When a neutral Au vacancy (V_{Au}) in AuCuNi2 (space group I-4m2) (32-atom cell, from the pure elements) is calculated with PBEsol, the defect formation energy is 1.97 eV.
When the neutral B interstitial (B_{i}) in Mg3Pd2RhY3 (space group P31m) (27-atom cell, from the pure elements) is calculated with HSE06 (remark: doubtful: it includes the strain energy of another functional's geometry), the defect formation energy is 1.17 eV.
When W substituting for Sc in ScHf4Zn5 (space group P4/mmm) (1 in 4) is calculated with LDA (remark: doubtful: it includes the strain energy of another functional's geometry), the substitution energy is 1.79 eV.
We ran PBEsol on Nb5Ta2 (space group R-3m) and found that its lowest q = 0 optical phonon frequency ν_opt (minus sign if imaginary) is 89.38 1/cm.
We ran HSE06 on the CoGe2(101) surface (space group I4/mcm) (5.6 Å film) and found that its computed bandgap energy is 0.00 eV. When bulk CoGe2 (phase not stated) is measured, the band gap is 0 eV (metallic, no gap).
When Sn substituting for Bi (Sn_{Bi}) in Bi2MnO8Pd3 (space group P-1) (1 in 4) is calculated with PBEsol+DMFT, the maximum dynamically screened moment of a d shell in the paramagnetic state is 2.927 μB and the largest instantaneous d-shell magnetic moment is 3.111 μB.
We ran HSE06 on As substituting for P (As_{P}) in AgO5PZr (space group C2/c) (1 in 4) and found that its length of lattice vector a is 7.274 Å, its length of lattice vector b is 8.779 Å, its c-axis length is 7.682 Å, its mean dopant-site bond length (CN = 4) is 1.681 Å and its per-atom volume change ΔV/V_0 is 1.453 %.
We ran PBEsol on Ag3AuIn8 (space group Pm-3m) and found that its E_form is -0.09 eV per atom.
When a neutral Mg-on-Zn antisite (Mg_{Zn}) in MgTe3Zn2 (space group I-4m2) (30-atom cell) is calculated with evGW0@r2SCAN, the computed maximum gap around the Fermi energy is 2.975 eV and the computed electronic gap between occupied and empty levels is 2.975 eV.
When Sb substituting for vanadium (Sb_{V}) in MoO5V (space group P4/n) (1 in 4) is calculated with r2SCAN, the total spin moment m_s of the cell is 2 μB and the highest spin moment of any atom is 0.638 μB.
We ran r2SCAN on C2Ge2PbSi3 (space group Fmm2) and found that its mean atomic volume is 17.1 Å^3/atom.
When Bi3In4LaO12 (space group Pm) is calculated with SevenNet-0 (machine-learned potential), the E_form is -1.69 eV per atom.
When the S6Sc5Y(010) surface (space group C2/m) (5.5 Å film) is calculated with BEEF-vdW (remark: doubtful: it includes the strain energy of another functional's geometry), the specific surface energy is 1.00 J m⁻².
When K2Na2SeTe (space group P4mm) is calculated with PBEsol, the Voigt–Reuss–Hill shear modulus is 11.07 GPa, the modulus of elasticity (Hill average) is 28.06 GPa, the C11 is 37.47 GPa, the C12 is 6.50 GPa, the C13 is 14.83 GPa and the C33 is 33.93 GPa.
We ran PBEsol on TlO4Br (space group Pnma) and found that its computed direct band gap is 2.899 eV.
When the BaCuScTe3(001) surface (space group P21/m) (9.2 Å film) is calculated with HISS+SOC (remark: doubtful: it includes the strain energy of another functional's geometry), the specific surface energy is 0.32 J m⁻².
We ran r2SCAN+SOC on the AlTa2(101) surface (space group I4/mcm) (5.9 Å film) and found that its E_vac − E_F is 4.22 eV.
When a neutral Mn vacancy in Ta2MnCo (space group P4/mmm) (32-atom cell) is calculated with PBEsol+DMFT, the maximum dynamically screened moment of a d shell in the paramagnetic state is 0.828 μB and the largest instantaneous d-shell magnetic moment is 1.818 μB.
When Hf3Si2 (space group P4/mbm) is calculated with PBEsol, the DOS within ~0.4 eV of E_F is 0.656 states/eV per atom.
We ran r2SCAN on Hg substituting for Ga (Hg_{Ga}) in Cu2GaZr (space group Fm-3m) (1 in 8) and found that its length of lattice vector a is 6.201 Å, its mean dopant-site bond length (CN = 8) is 2.737 Å and its per-atom volume change ΔV/V_0 is 1.001 %.
We ran rev-vdW-DF2 on the (11-20) surface of BaPdAs (space group P-6m2) (4.3 Å film) and found that its specific surface energy is 0.87 J m⁻².
When Ca substituting for Ti (Ca_{Ti}) in ramsdellite O2Ti (space group Pnma) (12.5% Ca) is calculated with HSE06, the computed electronic gap between occupied and empty levels is 2.129 eV, the total spin moment m_s of the cell is 2 μB and the highest spin moment of any atom is 0.687 μB.
When As substituting for Al in MgAl2O4 (space group Cmcm) (1 in 20) is calculated with HSE06, the length of lattice vector a is 2.790 Å, the length of lattice vector b is 9.209 Å, the c-axis length is 9.432 Å, the mean dopant-site bond length (CN = 6) is 2.090 Å and the per-atom volume change ΔV/V_0 is 1.979 %.
When a neutral Ti-on-In antisite (Ti_{In}) in Cu9In2Ti (space group C2/m) (36-atom cell, from the pure elements) is calculated with r2SCAN+rVV10, the defect formation energy is -0.36 eV.
When a (100) film of Ba2OHI (about 12 Å thick (on the ordered crystal's own axes), with Sr for the outermost Ba) is calculated with HSE06, the computed direct band gap is 4.245 eV.
We ran optB88-vdW on HfZr5C4 (space group C2/m) (remark: doubtful: it includes the strain energy of another functional's geometry) and found that its E_form is -0.87 eV per atom.
When Al5Ga3P2Sb6 (space group Pm) is calculated with r2SCAN, the mixing enthalpy with respect to R3m Ga4PSb3 and R3m Al4PSb3 is 10.32 meV per atom.
When the AuZn(001) surface (space group P213) (5.0 Å film) is calculated with PBEsol, the specific surface energy is 0.91 J m⁻².
We ran HISS on the AsGaRa(11-20) surface (space group P3m1) (6.5 Å film) and found that its computed direct band gap is 0.984 eV.
We ran LDA on Hg substituting for Al in CrAlF6 (space group P-31c) (1 in 6) (remark: doubtful: it includes the strain energy of another functional's geometry) and found that its substitution energy is 9.59 eV.
When FLi3Te (space group Pm-3m) is calculated with PBEsol, the Voigt–Reuss–Hill shear modulus is 32.31 GPa, the modulus of elasticity (Hill average) is 77.38 GPa, the C11 is 80.39 GPa, the C12 is 23.74 GPa, the C44 is 35.28 GPa and the Poisson's ratio (Voigt–Reuss–Hill average) is 0.197.
When CsMgNaO2 (space group C2/c) is calculated with MACE-MPA-0 (machine-learned potential), the lowest q = 0 optical phonon frequency ν_opt (minus sign if imaginary) is 53.25 1/cm.